## TaNa2CsO4 (I-42m, #121)
DFT-r2SCAN results
nearest neighbours (Ta–O): 1.86 Å
nearest neighbours (Na–O): 2.39 Å
nearest neighbours (Cs–O): 2.95 Å

## PdFe2Sc6 (Immm, #71)
DFT-r2SCAN results
nearest neighbours (Fe–Fe): 2.11 Å
nearest neighbours (Sc–Fe): 2.59 Å
nearest neighbours (Sc–Pd): 2.82 Å

## Ni3Mg2La (P6/mmm, #191)
DFT-r2SCAN results
nearest neighbours (La–Ni): 2.65 Å
nearest neighbours (Mg–Ni): 2.68 Å

## GaLiP2Se6 (P-31c, #163)
r²SCAN+rVV10 results
nearest neighbours (P–Se): 2.20 Å
nearest neighbours (Ga–Se): 2.62 Å
nearest neighbours (Li–Se): 2.76 Å

## CuIrRh2 (P4/mmm, #123)
DFT-r2SCAN results
nearest neighbours (Rh–Cu): 2.62 Å
nearest neighbours (Rh–Ir): 2.66 Å

## Ga3Pd2Ca (P6/mmm, #191)
DFT-r2SCAN results
nearest neighbours (Pd–Ga): 2.62 Å
nearest neighbours (Ca–Pd): 3.11 Å

## Zr5Si3B (P63/mcm, #193)
DFT-r2SCAN results
nearest neighbours (Zr–B): 2.42 Å
nearest neighbours (Zr–Si): 2.79 Å
nearest neighbours (Zr–Zr): 2.81 Å

## silicon dibromide (C2/c, #15)
r²SCAN+rVV10 results
nearest neighbours (Si–Br): 2.21 Å

## Ga2CuRh4Cr (P4/mmm, #123)
DFT-r2SCAN results
nearest neighbours (Cr–Rh): 2.58 Å
nearest neighbours (Rh–Ga): 2.58 Å
nearest neighbours (Rh–Cu): 2.59 Å

## hexagonal yttrium trihydride (P63cm, #185)
DFT-r2SCAN results
nearest neighbours (H–H): 2.13 Å
nearest neighbours (Y–H): 2.13 Å

## sodium indium tungstate (P2/c, #13)
DFT-r2SCAN results
nearest neighbours (W–O): 1.73 Å
nearest neighbours (In–O): 2.09 Å
nearest neighbours (Na–O): 2.33 Å

## AlGaScLa (F-43m, #216)
DFT-r2SCAN results
nearest neighbours (La–Ga): 3.11 Å
nearest neighbours (Sc–Al): 3.11 Å
nearest neighbours (Sc–Ga): 3.11 Å

## Ga8MnZr2 (P4/mmm, #123)
DFT-r2SCAN results
nearest neighbours (Mn–Ga): 2.46 Å
nearest neighbours (Ga–Ga): 2.73 Å
nearest neighbours (Zr–Ga): 2.87 Å

## GaScSr2O5 (Cmc21, #36)
DFT-r2SCAN results
nearest neighbours (Ga–O): 1.81 Å
nearest neighbours (Sc–O): 1.97 Å
nearest neighbours (Sr–O): 2.51 Å

## InZrY2O (P4/mmm, #123)
DFT-r2SCAN results
nearest neighbours (Zr–O): 2.20 Å
nearest neighbours (Y–O): 2.42 Å
nearest neighbours (Y–In): 3.27 Å

## YbLiRb2F6 (Fm-3m, #225)
DFT-r2SCAN results
nearest neighbours (Li–F): 2.10 Å
nearest neighbours (Yb–F): 2.14 Å
nearest neighbours (Rb–F): 3.00 Å

## CaHfTeO6 (P-31c)
DFT-r2SCAN results
nearest neighbours (Te–O): 1.93 Å
nearest neighbours (Hf–O): 2.09 Å
nearest neighbours (Ca–O): 2.41 Å

## Sr3Au4In2Ga2 (P-3m1)
DFT-r2SCAN results
nearest neighbours (Au–Ga): 2.67 Å
nearest neighbours (Au–In): 2.78 Å
nearest neighbours (Sr–Au): 3.22 Å

## LaZrAs (P4/nmm)
r²SCAN+rVV10 results
nearest neighbours (Zr–As): 2.88 Å
nearest neighbours (La–As): 3.15 Å

## In4Ni2Ho5 (Pbam, #55)
DFT-r2SCAN results
nearest neighbours (Ho–Ni): 2.71 Å
nearest neighbours (Ni–In): 2.82 Å
nearest neighbours (Ho–In): 3.13 Å

## PdRuBr6 (C2/m)
r²SCAN+rVV10 results
nearest neighbours (Ru–Br): 2.42 Å
nearest neighbours (Pd–Br): 2.45 Å

## RhCePO (P4/nmm, #129)
DFT-r2SCAN results
nearest neighbours (Ce–O): 2.33 Å
nearest neighbours (Rh–P): 2.35 Å

## Pb3NiLu5 (P63/mcm, #193)
DFT-r2SCAN results
nearest neighbours (Lu–Ni): 2.67 Å
nearest neighbours (Lu–Pb): 3.11 Å

## Pt2IrCoLa8 (P2/m, #10)
DFT-r2SCAN results
nearest neighbours (La–Co): 2.74 Å
nearest neighbours (La–Ir): 2.86 Å
nearest neighbours (La–Pt): 2.88 Å

## KCsSiTeS2 (C2/m, #12)
r²SCAN+rVV10 results
nearest neighbours (Si–S): 2.07 Å
nearest neighbours (Si–Te): 2.46 Å
nearest neighbours (K–S): 3.22 Å
nearest neighbours (Cs–S): 3.52 Å

## Sc4GeC2As (P-6m2, #187)
DFT-r2SCAN results
nearest neighbours (Sc–C): 2.29 Å
nearest neighbours (Sc–As): 2.83 Å
nearest neighbours (Sc–Ge): 2.97 Å

## SnGa2Pd7 (I4/mmm, #139)
DFT-r2SCAN results
nearest neighbours (Pd–Ga): 2.51 Å
nearest neighbours (Pd–Pd): 2.81 Å
nearest neighbours (Pd–Sn): 2.81 Å

## NpSr2Rb3Te6 (C2/m, #12)
r²SCAN+rVV10 results
nearest neighbours (Np–Te): 3.05 Å
nearest neighbours (Sr–Te): 3.32 Å
nearest neighbours (Rb–Te): 3.59 Å

## Cd3O2F2 (P21/c, #14)
DFT-r2SCAN results
nearest neighbours (Cd–O): 2.10 Å
nearest neighbours (Cd–F): 2.25 Å

## ZnCa2As2 (Ibam, #72)
DFT-r2SCAN results
nearest neighbours (Zn–As): 2.53 Å
nearest neighbours (Ca–As): 2.97 Å

## Cs3KMg2I8 (P-3m1)
r²SCAN+rVV10 results
nearest neighbours (Mg–I): 2.65 Å
nearest neighbours (K–I): 3.30 Å
nearest neighbours (Cs–I): 3.66 Å

## Au5AgSi (P4/mmm, #123)
DFT-r2SCAN results
nearest neighbours (Au–Si): 2.55 Å
nearest neighbours (Au–Au): 2.93 Å
nearest neighbours (Ag–Au): 2.94 Å